Calculations on W₃Mo₃Ru₇ (space group R3m, No. 160) with r2SCAN meta-GGA yield a lattice parameter along the a axis of 5.041 Å and a unit-cell edge length c of 26.31 Å. Calculations on a neutral Ge-on-Sn antisite (next to 3 C and 1 Ge) in Sn2Si6C5Ge3 (space group Pm) (32-atom cell, from the pure elements) with mBEEF (remark: doubtful: it includes the strain energy of another functional's geometry) yield a formation enthalpy of -0.47 eV.